Formula, Space group, System, Method, Remark, Result
orthorhombic HgAgSr, Pnma, -, r2SCAN, -, shear modulus 13 GPa; Young's modulus 35 GPa
cubic ordered In0.25Ga0.75As, P-43m, -, r2SCAN, -, formation energy -0.4 eV per atom
PdAlSn, F-43m, (110) surface, r2SCAN, -, surface energy 1.0 J/m²
orthorhombic GaNi6Fe5, Immm, (123) surface plane, r2SCAN, -, work function 4.9 eV
Ag2BeSnTe4, I-4, elements: metals, r2SCAN+rVV10, -, energy of the cheapest swap of two unlike atoms 0.72 eV
cubic In2CaO4, Fd-3m, -, r2SCAN, -, density 5.55 g/cm³; energy above competing phases 16 meV/atom; cohesive energy 4.85 eV/atom
monoclinic Al10MgO16, Cm, -, DD-RSH-CAM, -, theoretical band gap 8.2 eV
tetragonal Sn2Cu9Y, P4/mbm, (001) surface plane, r2SCAN, "on the Cu side of (001), next to Cu", barrier to splitting adsorbed H2 in r2SCAN 0.49 eV; barrier to splitting gaseous H2 in r2SCAN 0.208 eV; energy of H2's fragments side by side in r2SCAN -0.49 eV; transition-state energy for splitting H2 in r2SCAN 0.21 eV
ScAg4, I4/m, -, r2SCAN, -, density 8.92 g/cm³; energy above competing phases -12 meV/atom; cohesive energy 3.29 eV/atom; states at Fermi level 0.36 per eV per atom
Mg2Ge3O8, C2/m, -, HSE06, -, theoretical least direct gap 5.55 eV; theoretical band gap with spin-orbit coupling 5.28 eV
orthorhombic ZnGeAsP, I2_12_12_1, -, "the study of doping limits (r2SCAN+rVV10, against HSE06's band edges)", -, n-type doping limit below the conduction-band bottom 0.47 eV; p-type doping limit above the valence-band top -0.27 eV; lower doping limit -0.27 eV
triclinic W5Y36SeO72, P-1, -, HSE06, -, theoretical band gap 4.5 eV
hexagonal Al2Fe6B, P-62m, -, r2SCAN, -, elongation of the equilibrium shape 1.118; flatness of the equilibrium shape 1; share of the equilibrium shape on its main form of face 31 %; mean surface energy of the equilibrium shape 2.21 J/m²; formation energy of a 5 nm particle 0.028 eV per atom; sphericity of the equilibrium shape 0.97
SrPd3Cu2, P6/mmm, (20-21) surface, r2SCAN+rVV10, -, work function 3.9 eV
orthorhombic Ti4HfN6, Cmcm, -, LDA, -, formation energy -2.0 eV per atom
tetragonal Ir2MnTi, P4/mmm, (101) surface plane, r2SCAN, -, work function 4.3 eV